Computed values

DFT (r2SCAN) gives the (210) surface of beta-brass (CuZn) (space group Pm-3m) a work function φ of 4.5 eV.

DFT (r2SCAN) gives a (021)-oriented surface of Cu1 Hf1 Ir1 (space group #63) a work function φ of 3.7 eV.

DFT (r2SCAN) predicts that the (010) surface of Li4MgHg (space group P21/m) has a work function φ of 3.5 eV.

DFT (r2SCAN) gives the (21-30) surface of Hf5CSb3 (space group P63/mcm) a work function φ of 4.1 eV.

DFT (r2SCAN) predicts that the (10-1) surface of Ti6C3O2 (space group C2/m) has a work function φ of 3.2 eV.

DFT (PBEsol) predicts that a (10-10)-oriented surface of Ga2 Ge1 Ni2 (space group #164) (without spin polarization) has a work function φ of 4.7 eV.

r²SCAN+rVV10 gives a (100)-oriented surface of rocksalt LuS a work function φ of 2.4 eV.

DFT (r2SCAN) gives the (012) surface of Hf2GaSi (space group P21/m) a work function φ of 4.4 eV.

DFT (r2SCAN) predicts that the (10-10) surface of C40 NbSi2 (space group P6422) has a work function φ of 4.0 eV. Experiment gives NbSi2 (P6222) a work function of 4.2 eV.

DFT (r2SCAN) gives a (010)-oriented surface of Hf2 N2 Ti1 (space group #12) a work function φ of 3.4 eV.

r²SCAN+rVV10 gives a (0001)-oriented surface of rhombohedral Sb a work function φ of 4.3 eV. In experiments on Sb (R-3m), the work function is 4.5 eV.

r²SCAN+rVV10 predicts that a (110)-oriented surface of C1 Pb1 Zr3 (space group #221) has a work function φ of 3.1 eV.

RPBE predicts that a (100)-oriented surface of Ge1 Ni1 Sb1 (space group #14) (without spin polarization) has a work function φ of 4.5 eV.

DFT (r2SCAN) predicts that the (211) surface of CsCl-type LiAg (space group Pm-3m) has a work function φ of 3.2 eV.

DFT (r2SCAN) gives the (10-12) surface of Ti2NbO6 (space group P-31m) a work function φ of 4.4 eV.

DFT (r2SCAN) predicts that a (101)-oriented surface of Al5 Co2 Ti1 (space group #139) has a work function φ of 4.6 eV.

DFT (r2SCAN) predicts that a (102)-oriented surface of Ge1 Si2 Ta5 (space group #140) has a work function φ of 4.3 eV.

r²SCAN+rVV10 gives a (010)-oriented surface of As1 Ga1 Y2 (space group #63) a work function φ of 3.6 eV.

DFT (r2SCAN) gives a (100)-oriented surface of Al5 V4 (space group #12) a work function φ of 3.7 eV.

DFT (r2SCAN) predicts that a (31-2)-oriented surface of Cu1 Pd6 Te1 (space group #12) has a work function φ of 4.9 eV.

DFT (r2SCAN) gives a (110)-oriented surface of Al1 Mg1 Pd2 (space group #123) a work function φ of 4.4 eV.

DFT (r2SCAN) predicts that a (230)-oriented surface of Bi1 Sc2 Te1 (space group #57) has a work function φ of 3.8 eV.

DFT (r2SCAN) gives a (114)-oriented surface of Ga2 Ge3 Mg3 (space group #62) a work function φ of 4.2 eV.

DFT (r2SCAN) gives a (211)-oriented surface of filled beta-Mn-type Mo3Ni2N (without spin polarization) a work function φ of 4.0 eV.

DFT (r2SCAN) gives a (131)-oriented surface of Pt2 Sc1 Si1 (space group #63) a work function φ of 4.3 eV.

r²SCAN+rVV10 predicts that the (013) surface of NdFeRu (space group Imma) has a work function φ of 3.4 eV.

DFT (r2SCAN) gives the (001) surface of Hf4CuSi4 (space group C2/m) a work function φ of 4.1 eV.

DFT (r2SCAN) predicts that a (101)-oriented surface of Au5 Pt1 (space group #12) has a work function φ of 5.3 eV.

DFT (r2SCAN) predicts that a (110)-oriented surface of Si10 Ta1 V2 W2 (space group #139) has a work function φ of 4.2 eV.

r²SCAN+rVV10 gives a (112)-oriented surface of Bi2 La1 Li1 (space group #129) a work function φ of 4.1 eV.

r²SCAN+rVV10 predicts that a (10-12)-oriented surface of Ga1 Se1 Y2 (space group #194) has a work function φ of 2.7 eV.

DFT (r2SCAN) predicts that a (103)-oriented surface of Ni2 Sm1 Sn2 (space group #11) (without spin polarization) has a work function φ of 4.1 eV.